## AlN, N interstitial adjacent to a substitutional Y impurity at the Al site, q = +2, S = 1/2, approximately C1 symmetry
DD-PBE0 on HSE06 geometries results
net spin on all the Al atoms: 0.07 electrons
net spin on all the N atoms: 0.92 electrons
net spin on all the Y atoms: 0.01 electrons

## amorphous GaZnO_x (Ga/Zn = 5/1), O atom (bonded to 3 Ga; 2.71 Å from the defect) at an O vacancy holding two H (charge 0; as two H on metals; the missing O was bonded to 3 Ga; nearest metals Ga at 1.7 Å, Ga at 1.9 Å, Ga at 2.0 Å, Ga at 3.2 Å and Zn at 3.2 Å)
r²SCAN results
remark: not checked against measurements; a learned potential made the glass; includes a lasting rearrangement of the glass; with the core hole its sign may differ
initial-state O 1s binding-energy shift (relative to its element's mean in the defect-free film): 0.62 eV
initial-state O 1s binding-energy shift (relative to the same atom without the defect): -0.12 eV